Computed values

a Cd$_2$SPo(110) slab in #122 (8.9-Å-thick slab) was studied in DFT-PBEsol, where its electron affinity χ equals 4.2 eV. The (100) surface of Ca4BiTe2I in I4/mmm (15.8 Å film) was studied in vdW-DF2, where its electron affinity χ equals 3.1 eV.